Relaxed structures from a DFT study of a Ga vacancy near the interface of HfO2 on GaN(0001)

They can include metastable forms and reference structures, such as a clean host or a free molecule. Learned potentials proposed many of the starting structures, and made any amorphous part.

A periodic cell (Ga74H4Hf36N75O73, charge +1), relaxed in HSE06:
262
Lattice="11.4785 0 0 -0.4415 11.47 0 0.3635 -0.1144 23.3649" pbc="T T T"
N 6.723 0.457 0.093
N 8.943 2.629 0.115
N 5.751 3.446 0.108
N 10.257 7.883 0.061
N 1.003 10.305 0.077
N 0.582 1.64 0.203
N 2.56 4.012 0.216
Ga 1.163 5.372 0.221
N 4.867 6.457 0.157
N 1.926 7.133 0.178
N 7.013 8.674 0.193
N 10.871 4.741 0.268
N 7.985 5.669 0.275
N 4.18 9.372 0.264
N 9.348 10.962 0.322
N 3.657 1.021 0.356
Ga 4.348 4.64 0.736
Ga 0.563 8.47 0.721
Ga 8.845 9.106 0.715
Ga 8.49 0.868 0.799
Ga 7.532 3.823 0.79
Ga 2.795 10.623 0.754
Ga 5.385 1.675 0.858
Ga 2.246 2.241 0.934
Ga 10.724 2.926 0.855
Ga 9.786 6.172 0.854
Ga 6.631 6.903 0.949
Ga 5.857 10.116 0.856
Ga 3.59 7.663 1.046
Ga -0.314 11.412 0.997
N 0.423 8.476 2.631
N 4.436 4.67 2.743
N 8.876 9.162 2.713
N 2.745 10.634 2.748
N 8.471 0.78 2.757
N 5.371 1.584 2.799
N 10.685 3.017 2.824
N 7.582 3.848 2.764
N 9.739 6.145 2.804
N 6.656 6.902 2.845
N 5.84 10.009 2.797
N 2.276 2.256 2.865
N -0.357 11.45 2.89
N 1.298 5.582 2.983
N 1.756 6.601 3.143
Ga 6.71 0.302 3.433
Ga 3.632 0.93 3.42
Ga 8.881 2.533 3.429
Ga 5.821 3.375 3.405
Ga 4.831 6.499 3.397
Ga 10.257 7.944 3.39
Ga 7.147 8.705 3.415
Ga 4.084 9.371 3.368
Ga 0.983 10.089 3.422
Ga 9.327 10.923 3.408
Ga 0.504 1.749 3.507
Ga 2.912 3.895 3.53
Ga 10.836 4.774 3.505
Ga 7.97 5.633 3.455
N 4.898 6.389 5.345
N 4.049 9.391 5.326
N 6.7 0.254 5.369
N 3.606 0.987 5.36
N 0.497 1.767 5.43
N 8.896 2.539 5.383
N 5.798 3.331 5.351
N 2.706 4.058 5.396
N 11.08 4.822 5.396
N 8.004 5.609 5.394
N 10.213 7.901 5.359
N 7.136 8.665 5.365
N 0.953 10.161 5.375
N 9.327 10.938 5.363
N 1.82 7.104 5.51
Ga 8.464 0.74 6.016
Ga 5.373 1.523 5.974
Ga 2.274 2.247 6.018
Ga 7.573 3.819 6.009
Ga 4.49 4.615 6.005
Ga 1.378 5.37 6.039
Ga 9.77 6.142 6.034
Ga 6.665 6.897 6.006
Ga 3.545 7.63 6.013
Ga 0.519 8.362 6.002
Ga 8.897 9.16 6.024
Ga 5.803 9.925 5.988
Ga 2.72 10.656 5.982
Ga 11.099 11.424 6
Ga 10.656 3.036 6.066
N 5.387 1.499 7.908
N 2.285 2.261 7.944
N 4.49 4.58 7.936
N 5.801 9.913 7.937
N 2.723 10.668 7.932
N 11.537 -0.018 7.951
N 8.469 0.724 7.965
N 10.667 3.043 8.022
N 7.584 3.8 7.952
N 1.373 5.307 8.005
N 9.774 6.104 7.985
N 6.673 6.876 7.964
N 3.597 7.63 7.988
N 0.473 8.389 7.99
N 8.886 9.158 7.98
Ga 3.626 0.986 8.531
Ga 5.805 3.277 8.534
Ga 6.694 0.212 8.572
Ga 0.532 1.742 8.601
Ga 8.886 2.502 8.588
Ga 2.731 4.044 8.555
Ga 7.998 5.599 8.584
Ga 4.908 6.362 8.61
Ga 1.817 7.121 8.578
Ga 10.196 7.89 8.647
Ga 7.123 8.663 8.63
Ga 4.049 9.406 8.597
Ga 0.942 10.175 8.555
Ga 9.356 10.924 8.634
Ga 11.09 4.845 8.652
N 6.707 0.188 10.516
N 3.652 0.995 10.452
N 5.815 3.248 10.457
N 2.77 4.025 10.487
N 7.977 5.58 10.531
N 0.94 10.19 10.49
N 0.567 1.754 10.572
N 8.892 2.477 10.558
N 4.884 6.344 10.573
N 1.8 7.107 10.583
N 10.185 7.877 10.606
N 7.114 8.665 10.586
N 4.035 9.409 10.553
N 9.382 10.926 10.597
N 11.102 4.849 10.656
Ga 7.547 3.78 11.046
Ga 5.406 1.479 11.137
Ga 2.378 2.253 11.111
Ga 10.675 3.021 11.062
Ga 4.528 4.519 11.123
Ga 1.471 5.273 11.12
Ga 0.473 8.438 11.101
Ga 2.708 10.706 11.064
Ga 11.583 -0.038 11.241
Ga 8.446 0.657 11.151
Ga 6.67 6.883 11.151
Ga 3.564 7.646 11.18
Ga 9.702 6.116 11.285
Ga 8.878 9.152 11.336
Ga 5.775 9.93 11.26
O 2.497 11.011 12.847
O 5.411 1.236 12.939
O 10.602 2.773 12.913
O 7.507 3.66 12.917
O 4.8 4.202 12.949
O 2.066 5.254 12.938
H 8.838 9.255 12.893
O 2.515 2.35 13.002
O 6.407 6.857 12.997
O 0.641 8.614 12.979
O 0.339 0.048 13.12
O 8.325 0.589 13.077
O 9.256 6.236 13.056
O 3.399 7.843 13.076
O 5.663 9.9 13.125
Hf 0.701 1.9 13.939
Hf 8.818 2.454 13.87
Hf 1.536 7.03 13.876
Hf 3.958 0.778 14.117
Hf 6.429 5.065 14.097
Hf 5.14 8.001 14.178
Hf 3.336 4.327 14.328
Hf 1.232 10.172 14.314
O 4.704 6.003 14.627
Hf 6.901 11.044 14.583
O 11.436 5.97 14.676
O 8.988 4.08 15.021
Hf 9.422 6.182 14.983
O 6.815 8.986 14.986
O 1.46 3.398 15.131
O 3.102 10.417 15.127
O 1.902 0.81 15.16
O 10.477 1.809 15.352
O 4.023 2.479 15.383
O 2.412 5.909 15.411
O 5.606 0.326 15.535
O 7.756 1.702 15.497
O 1.423 8.279 15.456
O 7.428 6.264 15.571
O 6.004 4.064 15.807
O -0.127 10.179 15.799
O 8.55 10.719 15.893
O 4.282 8.318 16.116
O 9.707 7.939 16.204
Hf 0.694 4.921 16.296
Hf 10.728 0.181 16.682
Hf 6.054 2.177 16.683
Hf 7.845 8.834 16.662
O 9.942 5.28 16.828
Hf 4.205 10.319 16.819
Hf 2.562 2.109 16.88
Hf 9.366 3.116 16.861
Hf 2.988 7.049 17.027
Hf 0.012 8.558 17.129
O 2.475 4.217 17.216
O 6.231 10.093 17.174
Hf 6.646 5.431 17.425
O 4.61 5.82 17.361
O 0.793 6.565 17.466
O 3.551 0.425 17.643
O 0.889 1.273 17.614
O 7.548 3.421 17.566
O 11.314 3.654 17.63
O 2.13 8.847 17.847
O 6.918 7.47 17.902
O 9.825 1.445 18.024
O 4.33 2.67 18.131
O 10.688 10.189 18.181
O 6.175 0.907 18.355
O 8.242 9.541 18.66
Hf 3.762 4.561 18.793
Hf 10.296 5.582 18.818
O 8.348 5.743 18.848
O 4.406 9.987 18.887
O 10.47 7.592 19.076
Hf 11.538 2.337 19.225
O 5.815 4.712 19.219
O 3.009 6.555 19.172
Hf 6.44 10.539 19.163
O 1.975 3.264 19.472
Hf 4.397 0.949 19.578
O 10.049 3.715 19.677
Hf 7.902 7.566 19.733
Hf 2.828 9.01 19.712
Hf 9.698 10.461 19.928
O 11.4 0.604 20.322
O 2.334 10.778 20.317
O 8.404 0.136 20.413
O 6.473 8.896 20.428
O 5.551 2.412 20.728
O 5.787 -0.018 20.767
O 1.404 7.896 20.793
O 3.874 4.67 20.966
O 9.094 8.712 20.963
Hf 6.15 4.323 21.123
O 10.065 5.892 21.05
O 4.035 8.109 21.11
O 2.919 1.5 21.204
O 6.824 6.434 21.178
O 11.217 9.856 21.194
O 11.65 2.894 21.342
O 7.929 3.373 21.285
Hf 2.817 6.506 21.328
Hf 10.893 7.799 21.27
Hf 7.136 1.291 21.488
Hf 2.146 3.337 21.496
Hf 1.427 -0.029 21.614
O 1.331 5.255 21.569
Hf 9.966 3.935 21.707
Hf 5.795 8.056 22.095
H 3.973 1.014 22.706
H 8.236 5.788 22.65
H 9.801 10.862 22.677

A periodic cell (Ga74H4Hf36N75O73, net moment 3 μB), relaxed in HSE06:
262
Lattice="11.4785 0 0 -0.4415 11.47 0 0.3635 -0.1144 23.3649" pbc="T T T"
N 6.715 0.418 0.089
N 8.945 2.599 0.086
N 5.774 3.379 0.085
N 2.57 3.972 0.093
N 10.954 4.719 0.131
N 4.869 6.391 0.132
N 1.819 7.021 0.131
N 10.233 7.867 0.075
N 0.996 10.264 0.095
N 0.566 1.593 0.195
N 6.988 8.634 0.215
N 4.15 9.338 0.232
N 7.994 5.64 0.279
N 9.33 10.922 0.335
N 3.666 0.981 0.371
Ga 0.547 8.432 0.636
Ga 4.368 4.572 0.721
Ga 1.246 5.26 0.741
Ga 8.811 9.073 0.726
Ga 8.482 0.841 0.788
Ga 10.726 2.911 0.822
Ga 7.544 3.788 0.782
Ga 9.823 6.109 0.817
Ga 2.793 10.6 0.77
Ga 5.391 1.627 0.876
Ga 2.244 2.205 0.898
Ga 3.508 7.595 0.918
Ga 5.829 10.074 0.857
Ga 6.613 6.86 0.958
Ga -0.335 11.386 0.992
N 0.36 8.552 2.604
N 4.456 4.573 2.723
N 1.304 5.092 2.672
N 8.877 9.133 2.728
N 8.475 0.761 2.755
N 5.387 1.544 2.808
N 2.278 2.256 2.835
N 10.672 3.001 2.792
N 7.58 3.814 2.757
N 9.773 6.1 2.776
N 3.701 7.666 2.804
N 5.831 9.988 2.807
N 2.737 10.678 2.763
N 6.667 6.852 2.86
N -0.369 11.424 2.889
Ga 6.721 0.278 3.434
Ga 3.62 0.983 3.412
Ga 8.901 2.531 3.414
Ga 5.806 3.335 3.399
Ga 2.737 4.05 3.424
Ga 11.05 4.805 3.433
Ga 8.016 5.586 3.433
Ga 10.206 7.875 3.401
Ga 7.123 8.665 3.417
Ga 4.056 9.437 3.428
Ga 1.009 10.162 3.443
Ga 9.316 10.91 3.412
Ga 0.51 1.758 3.464
Ga 4.882 6.325 3.453
N 6.714 0.245 5.376
N 3.613 0.991 5.364
N 0.506 1.766 5.404
N 8.908 2.529 5.377
N 5.814 3.313 5.355
N 2.722 4.06 5.368
N 11.096 4.819 5.38
N 8.026 5.593 5.385
N 4.931 6.35 5.39
N 10.221 7.886 5.356
N 7.139 8.651 5.374
N 4.063 9.42 5.377
N 0.965 10.169 5.383
N 9.333 10.928 5.368
N 1.84 7.118 5.526
Ga 11.542 -0.029 5.997
Ga 8.473 0.741 6.017
Ga 5.382 1.515 5.974
Ga 2.285 2.267 5.986
Ga 10.667 3.042 6.037
Ga 7.584 3.807 6
Ga 4.487 4.575 6.004
Ga 1.389 5.328 5.99
Ga 9.79 6.108 6.021
Ga 6.694 6.872 6.013
Ga 3.609 7.637 5.991
Ga 0.503 8.389 6
Ga 8.898 9.153 6.024
Ga 5.823 9.928 6.008
Ga 2.734 10.678 6.008
N 11.543 -0.013 7.95
N 5.392 1.497 7.914
N 2.288 2.269 7.93
N 4.498 4.572 7.943
N 8.476 0.726 7.97
N 10.676 3.048 8.008
N 7.593 3.801 7.952
N 1.386 5.326 7.976
N 9.784 6.104 7.979
N 6.689 6.876 7.974
N 3.601 7.633 7.971
N 0.488 8.391 7.976
N 8.899 9.158 7.981
N 5.815 9.916 7.956
N 2.726 10.68 7.952
Ga 3.627 1.003 8.54
Ga 5.815 3.275 8.538
Ga 2.734 4.049 8.546
Ga 6.699 0.219 8.587
Ga 0.54 1.752 8.594
Ga 8.899 2.507 8.585
Ga 11.103 4.848 8.638
Ga 8.011 5.597 8.588
Ga 4.917 6.358 8.598
Ga 1.83 7.123 8.582
Ga 10.204 7.886 8.644
Ga 7.134 8.664 8.637
Ga 4.055 9.412 8.598
Ga 0.947 10.185 8.563
Ga 9.362 10.93 8.637
N 6.706 0.203 10.532
N 3.649 1.011 10.464
N 5.821 3.254 10.463
N 2.768 4.037 10.482
N 7.985 5.588 10.537
N 0.942 10.2 10.498
N 0.571 1.766 10.568
N 8.897 2.484 10.556
N 11.108 4.857 10.649
N 4.887 6.355 10.564
N 1.804 7.119 10.578
N 10.193 7.882 10.603
N 7.122 8.677 10.59
N 4.036 9.419 10.554
N 9.385 10.937 10.601
Ga 2.374 2.269 11.124
Ga 10.679 3.029 11.069
Ga 7.554 3.785 11.053
Ga 4.53 4.529 11.116
Ga 1.473 5.284 11.124
Ga 6.673 6.894 11.147
Ga 0.477 8.448 11.112
Ga 2.712 10.72 11.081
Ga 11.585 -0.02 11.25
Ga 8.448 0.669 11.163
Ga 5.402 1.491 11.163
Ga 3.569 7.656 11.183
Ga 9.709 6.123 11.296
Ga 8.886 9.161 11.338
Ga 5.778 9.94 11.267
O 10.598 2.788 12.918
O 7.515 3.679 12.922
O 4.797 4.22 12.942
O 2.056 5.27 12.94
H 8.861 9.255 12.894
O 2.501 11.031 12.863
O 5.37 1.27 12.964
O 2.501 2.394 13.019
O 6.41 6.889 12.989
O 0.639 8.627 12.987
O 0.335 0.081 13.121
O 8.31 0.607 13.086
O 9.269 6.244 13.069
O 3.394 7.863 13.071
O 5.651 9.92 13.127
Hf 8.816 2.466 13.895
Hf 1.538 7.047 13.889
Hf 0.695 1.929 13.979
Hf 6.429 5.093 14.085
Hf 3.919 0.825 14.165
Hf 5.138 8.032 14.181
Hf 3.335 4.34 14.328
Hf 1.228 10.2 14.331
O 4.702 6.03 14.61
Hf 6.875 11.082 14.609
O 11.442 5.991 14.687
O 8.994 4.094 15.046
Hf 9.432 6.188 15.004
O 6.805 9.008 14.987
O 1.878 0.81 15.148
O 1.48 3.413 15.193
O 3.082 10.457 15.163
O 10.46 1.83 15.355
O 3.973 2.53 15.448
O 2.418 5.91 15.419
O 5.57 0.382 15.546
O 7.743 1.707 15.498
O 1.451 8.286 15.47
O 7.435 6.285 15.558
O 6.022 4.086 15.777
O 11.327 10.164 15.796
O 8.533 10.733 15.868
O 4.28 8.377 16.106
O 9.684 7.943 16.224
Hf 0.697 4.95 16.324
Hf 10.713 0.177 16.67
Hf 6.018 2.219 16.696
Hf 7.833 8.868 16.664
Hf 9.376 3.14 16.892
O 9.981 5.269 16.857
Hf 4.189 10.382 16.853
Hf 2.525 2.209 17.032
Hf 2.975 7.121 17.003
Hf -0.004 8.582 17.168
O 6.224 10.16 17.15
O 4.651 5.861 17.314
O 2.429 4.339 17.356
Hf 6.678 5.457 17.407
O 0.842 1.209 17.543
O 0.749 6.599 17.485
O 7.545 3.448 17.57
O 11.374 3.611 17.612
O 3.548 0.515 17.701
O 6.901 7.497 17.887
O 2.059 8.895 17.86
O 9.804 1.44 18.027
O 4.426 2.82 18.095
O 10.615 10.196 18.181
O 6.112 0.918 18.352
O 8.182 9.569 18.675
Hf 3.832 4.723 18.789
O 8.404 5.803 18.824
Hf 10.368 5.617 18.86
O 4.408 9.851 18.852
O 3.066 6.712 19.079
O 10.481 7.641 19.105
Hf 11.525 2.258 19.187
O 5.87 4.835 19.238
Hf 6.367 10.564 19.172
O 2.135 2.723 19.325
Hf 4.328 1.144 19.609
O 10.069 3.715 19.64
Hf 7.863 7.586 19.72
Hf 2.841 8.93 19.716
Hf 9.637 10.473 19.944
O 11.391 0.56 20.302
O 2.316 10.712 20.348
O 8.351 0.16 20.433
O 6.415 8.911 20.448
O 5.707 0.058 20.742
O 5.541 2.498 20.696
O 1.355 5.113 20.763
O 3.903 4.699 20.941
O 1.349 7.895 20.852
O 9.03 8.723 20.969
Hf 6.156 4.397 21.147
O 10.058 5.89 21.061
O 3.987 7.938 21.133
O 6.859 6.454 21.187
O 11.141 9.864 21.248
O 2.95 1.469 21.332
O 11.675 2.841 21.285
O 7.928 3.402 21.275
Hf 10.831 7.823 21.272
Hf 2.143 3.334 21.421
Hf 2.641 6.434 21.404
Hf 7.087 1.331 21.5
Hf 1.43 -0.054 21.609
Hf 9.994 3.915 21.671
Hf 5.755 8.023 22.087
H 3.976 0.971 22.72
H 8.254 5.759 22.654
H 9.804 10.801 22.691

A periodic cell (Ga74H4Hf36N75O73, net moment 1 μB), relaxed in HSE06:
262
Lattice="11.4785 0 0 -0.4415 11.47 0 0.3635 -0.1144 23.3649" pbc="T T T"
N 6.715 0.424 0.085
N 8.942 2.6 0.081
N 5.773 3.386 0.081
N 2.57 3.975 0.088
N 10.948 4.719 0.128
N 4.862 6.398 0.133
N 10.234 7.868 0.07
N 0.997 10.268 0.092
N 0.566 1.598 0.193
N 1.823 7.022 0.155
N 6.99 8.637 0.218
N 4.151 9.343 0.223
N 7.992 5.643 0.278
N 9.33 10.925 0.333
N 3.667 0.986 0.367
Ga 0.55 8.434 0.626
Ga 4.368 4.581 0.721
Ga 1.24 5.257 0.73
Ga 8.812 9.074 0.72
Ga 8.481 0.843 0.785
Ga 10.722 2.911 0.814
Ga 7.543 3.791 0.777
Ga 9.821 6.113 0.811
Ga 2.798 10.601 0.766
Ga 5.391 1.634 0.871
Ga 2.246 2.207 0.892
Ga 5.829 10.081 0.859
Ga 6.611 6.863 0.962
Ga 3.518 7.601 0.993
Ga -0.334 11.39 0.985
N 0.343 8.566 2.597
N 4.458 4.582 2.721
N 1.291 5.058 2.663
N 8.878 9.137 2.726
N 8.476 0.764 2.752
N 5.39 1.552 2.805
N 2.281 2.256 2.833
N 10.671 2.998 2.788
N 7.582 3.816 2.754
N 9.774 6.101 2.775
N 5.833 9.995 2.805
N 2.744 10.679 2.76
N 6.671 6.852 2.861
N 3.611 7.648 2.858
N -0.367 11.425 2.885
Ga 6.719 0.279 3.428
Ga 3.627 0.979 3.405
Ga 8.897 2.531 3.409
Ga 5.806 3.345 3.394
Ga 2.75 4.046 3.417
Ga 11.033 4.797 3.431
Ga 8.01 5.59 3.429
Ga 4.85 6.369 3.431
Ga 10.193 7.877 3.397
Ga 7.116 8.667 3.407
Ga 4.051 9.39 3.404
Ga 1.018 10.17 3.434
Ga 9.315 10.913 3.407
Ga 0.513 1.758 3.458
N 6.716 0.25 5.373
N 3.615 0.992 5.36
N 0.508 1.769 5.401
N 8.907 2.53 5.375
N 5.815 3.316 5.352
N 2.723 4.063 5.365
N 11.094 4.819 5.38
N 8.029 5.593 5.383
N 4.934 6.352 5.387
N 10.22 7.886 5.356
N 7.139 8.653 5.37
N 4.066 9.425 5.374
N 0.967 10.169 5.379
N 9.335 10.93 5.366
N 1.834 7.117 5.638
Ga 11.542 -0.023 5.994
Ga 8.472 0.742 6.014
Ga 5.384 1.518 5.97
Ga 2.289 2.263 5.982
Ga 10.662 3.038 6.036
Ga 7.583 3.808 5.998
Ga 4.493 4.58 5.999
Ga 1.379 5.285 6.016
Ga 9.787 6.108 6.023
Ga 6.696 6.873 6.007
Ga 3.649 7.651 5.996
Ga 0.47 8.422 6.024
Ga 8.891 9.158 6.021
Ga 5.824 9.933 6.001
Ga 2.741 10.678 6.003
N 11.545 -0.013 7.947
N 5.393 1.497 7.911
N 2.289 2.27 7.926
N 4.498 4.573 7.94
N 2.726 10.68 7.948
N 8.477 0.727 7.968
N 10.677 3.049 8.006
N 7.594 3.801 7.95
N 1.386 5.325 7.984
N 9.785 6.105 7.981
N 6.69 6.877 7.971
N 3.6 7.633 7.972
N 0.487 8.393 7.984
N 8.9 9.159 7.979
N 5.815 9.917 7.953
Ga 3.629 1.003 8.538
Ga 5.816 3.275 8.536
Ga 2.741 4.045 8.55
Ga 6.7 0.22 8.586
Ga 0.541 1.753 8.593
Ga 8.898 2.506 8.585
Ga 11.098 4.847 8.646
Ga 8.01 5.597 8.588
Ga 4.92 6.357 8.598
Ga 1.832 7.125 8.595
Ga 7.134 8.665 8.635
Ga 4.057 9.417 8.599
Ga 0.95 10.192 8.567
Ga 9.362 10.931 8.637
Ga 10.198 7.885 8.651
N 6.706 0.203 10.531
N 3.649 1.01 10.46
N 5.822 3.255 10.461
N 2.77 4.036 10.482
N 7.986 5.587 10.536
N 0.942 10.2 10.498
N 0.571 1.765 10.565
N 8.898 2.483 10.554
N 4.887 6.355 10.562
N 1.805 7.118 10.58
N 10.193 7.881 10.605
N 7.122 8.678 10.588
N 4.037 9.419 10.553
N 9.385 10.937 10.6
N 11.108 4.856 10.651
Ga 2.375 2.267 11.125
Ga 10.678 3.027 11.071
Ga 7.555 3.784 11.054
Ga 4.532 4.529 11.117
Ga 1.475 5.281 11.127
Ga 6.674 6.894 11.147
Ga 0.477 8.45 11.115
Ga 2.714 10.72 11.083
Ga 8.447 0.669 11.167
Ga 5.402 1.492 11.161
Ga 3.571 7.656 11.185
Ga 11.585 -0.02 11.251
Ga 9.707 6.122 11.301
Ga 8.885 9.161 11.34
Ga 5.779 9.941 11.268
O 10.597 2.786 12.918
O 7.519 3.677 12.921
O 4.803 4.221 12.941
O 2.062 5.268 12.936
H 8.862 9.255 12.894
O 2.502 11.029 12.863
O 5.367 1.272 12.961
O 2.503 2.39 13.016
O 6.413 6.89 12.987
O 0.638 8.625 12.986
O 0.335 0.079 13.12
O 8.308 0.607 13.089
O 9.265 6.244 13.072
O 3.396 7.862 13.069
O 5.652 9.919 13.127
Hf 8.817 2.464 13.9
Hf 1.539 7.043 13.886
Hf 0.696 1.926 13.98
Hf 6.436 5.095 14.084
Hf 3.919 0.824 14.166
Hf 5.14 8.033 14.181
Hf 3.343 4.337 14.329
Hf 1.231 10.197 14.334
O 4.708 6.031 14.608
Hf 6.878 11.079 14.619
O 11.443 5.987 14.68
O 8.991 4.095 15.048
Hf 9.435 6.188 15.009
O 6.809 9.005 14.987
O 1.878 0.807 15.147
O 1.486 3.41 15.185
O 3.084 10.457 15.163
O 10.461 1.827 15.352
O 3.974 2.529 15.449
O 2.422 5.905 15.409
O 5.57 0.385 15.545
O 7.748 1.707 15.506
O 1.458 8.284 15.463
O 7.437 6.289 15.561
O 6.025 4.084 15.772
O -0.148 10.161 15.798
O 8.535 10.727 15.87
O 4.284 8.378 16.101
O 9.684 7.938 16.233
Hf 0.699 4.943 16.317
Hf 10.714 0.173 16.669
Hf 6.017 2.22 16.698
Hf 7.83 8.859 16.67
Hf 9.375 3.138 16.895
O 9.989 5.267 16.856
Hf 4.188 10.38 16.854
Hf 2.524 2.209 17.035
Hf 2.975 7.119 16.994
O 6.223 10.164 17.145
Hf 0.004 8.578 17.175
O 2.433 4.338 17.349
O 4.649 5.853 17.303
Hf 6.673 5.459 17.404
O 0.846 1.198 17.546
O 0.766 6.596 17.462
O 7.544 3.455 17.573
O 11.382 3.593 17.593
O 3.552 0.517 17.702
O 6.875 7.501 17.89
O 2.063 8.897 17.852
O 9.802 1.438 18.026
O 4.426 2.823 18.098
O 10.606 10.194 18.178
O 6.117 0.92 18.353
O 8.172 9.562 18.678
Hf 3.829 4.73 18.79
O 8.411 5.833 18.817
Hf 10.368 5.632 18.855
O 4.409 9.848 18.851
O 3.063 6.713 19.062
O 10.567 7.647 19.099
Hf 11.522 2.255 19.182
O 5.87 4.846 19.238
Hf 6.362 10.563 19.174
O 2.126 2.737 19.322
Hf 4.334 1.147 19.609
O 10.07 3.723 19.623
Hf 7.815 7.588 19.739
Hf 2.844 8.91 19.712
Hf 9.634 10.467 19.942
O 11.392 0.555 20.297
O 2.316 10.694 20.348
O 8.353 0.157 20.433
O 6.4 8.922 20.47
O 5.707 0.062 20.741
O 5.544 2.5 20.694
O 1.363 5.125 20.794
O 3.907 4.697 20.941
O 1.371 7.896 20.882
O 9.036 8.7 20.944
O 10.059 5.892 21.051
O 3.995 7.919 21.118
Hf 6.149 4.401 21.151
O 6.847 6.452 21.197
O 2.948 1.465 21.319
O 11.669 2.844 21.277
O 7.928 3.407 21.27
Hf 10.846 7.817 21.261
O 11.133 9.861 21.25
Hf 2.138 3.335 21.417
Hf 7.09 1.333 21.497
Hf 2.655 6.433 21.451
Hf 1.434 -0.063 21.6
Hf 9.989 3.919 21.66
Hf 5.731 8.03 22.119
H 3.977 0.972 22.715
H 8.248 5.765 22.654
H 9.805 10.807 22.689
